Simulation summary

RPBE + Boltzmann transport run on intermetallic LiRh3 [Imm2] (remark: the same calculation in r2SCAN missed its lab check) finished: electron mean free path at 295 K, as ρλ over the phonon-limited resistivity (along a) = 5.50 nm, electron mean free path at 295 K, as ρλ over the phonon-limited resistivity (along b) = 4.62 nm, electron mean free path at 295 K, as ρλ over the phonon-limited resistivity (along c) = 5.13 nm, current-weighted electron mean free path at 295 K (along a) = 6.17 nm, current-weighted electron mean free path at 295 K (along b) = 5.19 nm, current-weighted electron mean free path at 295 K (along c) = 5.66 nm